DFT results

Crystal  Symmetry  System  Method  Remark  Result
orthorhombic Mg5Y3  Cmmm  neutral interstitial magnesium, Y-rich environment, 32 atoms per supercell  BEEF-vdW  doubtful: it includes the strain energy of another functional's geometry  defect formation energy 1.6 eV
InSbSe3  -  neutral antimony vacancy defect in a sheet, 20-atom supercell, elemental reference states  HSE06  doubtful: it includes the strain energy of another functional's geometry  defect formation energy 2.4 eV
orthorhombic Sr5Ag3  Fmmm  -  PBEsol  -  electronic density of states near the Fermi level (within about 0.4 eV) 0.694 states/eV per atom
tetragonal Sc3NiZn2(110)  P4/mmm  slab thickness = 6.8 Å  PBEsol  -  calculated band gap 0.0 eV
HoVO4  I41/amd  (110) surface, 7.5 Å film  r2SCAN  -  CBM depth below vacuum 4.9 eV
rhombohedral Nb4GaC2  R-3m  neutral niobium vacancy defect (site 2 of 2), 28-atom supercell, elemental reference states  r²SCAN+SOC  -  defect formation energy 3.3 eV
orthorhombic IrRh  Pmmn  -  PET-MAD-S 1.6 (machine-learned potential)  -  average volume per atom 14 A^3/atom
orthorhombic Ga7P4As3  Imm2  lead incorporated on the gallium sublattice (next to 3 As and 1 P), on 1 of 14 sublattice sites  HSE06  -  calculated largest energy gap near the Fermi level 0.840 eV; calculated energy gap between occupied and unoccupied states 0.000 eV